Calculations on an O atom (bonded to 1 In, 1 Ga and 2 Zn at 1.89 to 2.23 Å) in a-InGaZnO4 model prepared by cooling at 3 K/ps (quenched sample no. 1, free of defects) with LAK on r²SCAN geometries (remark: such values missed their lab check; a learned potential made the glass) yield a C_Q (e²qQ/h) of ¹⁷O of -1.90 MHz.